Calculated properties

With transition-state theory on r²SCAN+rVV10 (no better than guessing on published processes), we obtain for the initial uptake of MoF6 with no inhibitor on bare Mo(110) versus aminated monoclinic HfO2(001), with 3.8 bridging NH2 and 3.8 bridging OH per nm² (precursor partial pressure 10 Pa) (remark: this method missed its lab check on sticking probabilities; first steps on ideal surfaces, not a film's selectivity; the slab has a lower form; this approach missed its lab check on selectivity; uptake on Mo(110) may be too high) a log10 of the uptake rate on Mo(110) over that on nitrided HfO2 (250 °C) of 0.0 and a log10 of the uptake rate on Mo(110) over that on nitrided HfO2 (400 °C) of 0.6.